First-principles data

Compound  Symmetry  Case  Functional  Remark  Result  measured
InAlPSb  P3m1, trigonal  -  SCAN  -  calculated bandgap energy 0.4 eV  -
Ga3AlNSb3  R3m, rhombohedral  lattice parameters set to Ga3AlNAs3 values  DFT (PBEsol)  -  calculated bandgap energy 0.0 eV  -
Ge4P5N3  R3, rhombohedral  -  PET-OMat-S (machine-learned potential)  -  volume 15 Å3/atom  -
C10H18Br2N4Te2Sn  P-1, triclinic  -  r²SCAN+D3(BJ)  -  E_form -0.2 eV/atom  -
Nb3WC2N2  P3m1  -  PET-OMat-S (machine-learned potential)  -  volume 11 Å3/atom  -
WAl5  R32, rhombohedral  -  DFT (r2SCAN)  -  density of states within about 0.2 eV of the Fermi energy 0.250 states/eV per atom  -
Li2TeF6  P-31c  -  WC  doubtful: it includes the strain energy of another functional's geometry  E_form -2.4 eV/atom  -
WMo2  P-1, triclinic  pressure: 15 GPa  DFT (PBEsol)  -  density of states within about 0.2 eV of the Fermi energy 0.563 states/eV per atom  -
MoPdNi2Ge2  P4mm, tetragonal  -  BLYP  -  density of states within about 0.2 eV of the Fermi energy 0.829 states/eV per atom  -
Rb2K2ZnP2  R-3m, rhombohedral  +1.2% uniaxial strain parallel to [1-100]  DFT (LDA)  -  strain energy per atom 0.474 meV/atom; uniaxial stress (+ tensile, − compressive) 0.379 GPa  -
Cs2NaGaBr6  Fm-3m  -  DFT (PBEsol)  -  calculated bandgap energy 1.5 eV  -
Si5Ge6C  P3m1, trigonal  -0.75% uniaxial strain parallel to [0001]  SOGGA  -  strain energy per atom 0.613 meV/atom; uniaxial stress (+ tensile, − compressive) -1.331 GPa  -
Si3As4  P-43m, cubic  -4.5% uniaxial strain parallel to [111]  GLLB-SC  -  calculated minimum direct energy gap 0.599 eV  -
MnCu3  Pm-3m, cubic  -  DFT (r2SCAN)  not the ground state  E_form 0.0 eV/atom  -
FeAu2Ag6  C2/m, monoclinic  -  PBEsol+DMFT  -  maximum dynamically screened moment of a d shell in the paramagnetic state 2.766 μB; max. d-shell μ_inst 2.855 μB  -
TaAlGe  Cmcm  -  vdW-DF-cx  -  density of states within about 0.2 eV of the Fermi energy 0.276 states/eV per atom  -
CrAlF6  R-3  -  LDA+U  -  total magnetic moment per atom 0.4 μ_B/atom  -
Y2HfCu6  P6/mmm, hexagonal  -  PET-OMat-S (machine-learned potential)  -  C44 23.14 GPa; polycrystalline Poisson's ratio ν (Hill average) 0.388; longitudinal sound speed in the polycrystalline material 3.836 km s⁻¹; transverse acoustic velocity vT in polycrystalline form 1.639 km s⁻¹; Debye temperature from elastic constants 214.2 K  -
Hf4TiMo  Amm2, orthorhombic  pressure: 8 GPa  DFT (r2SCAN)  -  volume 19 Å3/atom  -
Rb4Mg2SnSi  Amm2, orthorhombic  lattice parameters set to Cs4Mg2SnSi values  hybrid DFT (HSE06)  -  calculated minimum direct energy gap 0.424 eV  -
Zr2Ag2In3Sn  Fmmm  -  hybrid DFT (HSE06)  -  volume 21 Å3/atom  -
NbCoPb  P-62m  -  SevenNet-0 (machine-learned potential)  -  lowest ω_opt(Γ) (< 0 if imaginary) -73.62 1/cm  -
InAl3SbAs3  P3m1  -  DFT (r2SCAN)  -  me* 0.12 m0  -
Nb6Mo  R-3, rhombohedral  -  PET-OMAD-S (machine-learned potential)  -  compression modulus 160 GPa  -
LiCd2GaTe4  I-4, tetragonal  -  revM06  -  volume 32 Å3/atom  -
Nb5Mn4Co  P4/mmm, tetragonal  -  DFT (r2SCAN)  -  volume 14 Å3/atom  -
YMn3Zn9  C2/m, monoclinic  -  SevenNet-0 (machine-learned potential)  not the ground state  lowest ω_opt(Γ) (< 0 if imaginary) 51.60 1/cm  -
Ni13Co2  C2/m, monoclinic  -  DFT (PBEsol)  -  density of states within about 0.4 eV of the Fermi energy 1.349 states/eV per atom; DOS spin polarization near EF -68.15 %; largest local magnetic moment (spin contribution) 1.791 μB  -
KCN  Cc, monoclinic  pressure: 0.5 GPa  hybrid DFT (HSE06)  -  strong-absorption onset (α = 10 μm⁻¹) 7.694 eV; reflectance (589 nm) 4.168 %; optical constant n at 589 nm 1.513; k (589 nm) 0.000; optical constant n at 193 nm 1.703; k (193 nm) 0.000  KCN (Fm-3m) at ambient pressure: refractive index 1.41 (single crystal, at 589 nm, 298 K)
β-InSe  -  shear strain of +2.4% between the [1-100] and [11-20] directions  rev-vdW-DF2  -  strain energy per atom 1.124 meV/atom; shear component of the stress tensor 0.501 GPa  -
HgScAlSe2Te2  C2, monoclinic  -  hybrid DFT (HSE06)  -  calculated bandgap energy 1.6 eV  -
InGaPSb  P222_1, orthorhombic  -  DFT (PBEsol)  -  volume 27 Å3/atom  -